First-principles data

Ga2Al4O9 (space group C2/m), (100) surface by DFT (r2SCAN) -> surface energy 0.82 J/m2
Sc2NpO6 (space group No. 136) by DFT (r2SCAN) -> volume 12.8 Å³/atom
Li3Rh2In3 (space group R3m) by DFT (r2SCAN) (remark: 58% if the elements aren't told apart) -> share of the equilibrium shape on its main form of face 37 %
ZrSi2O6 (space group No. 15) by hybrid DFT (HSE06) -> calculated least direct gap 6.90 eV
ZrSnO4 (space group No. 13) by DFT (r2SCAN) -> bulk modulus 183 GPa
Ti3W13 (space group No. 221) by DFT (r2SCAN) -> shear modulus 110 GPa, Young's modulus 291 GPa
Na4SeS (space group P4/mmm) by the study of doping limits (r2SCAN+rVV10, against HSE06's band edges) -> n-type doping limit below the conduction-band bottom -0.73 eV, p-type doping limit above the valence-band top 0.60 eV, lower doping limit -0.73 eV
La6MoO12 (space group No. 148) by DFT (r2SCAN) -> volume 16.0 Å³/atom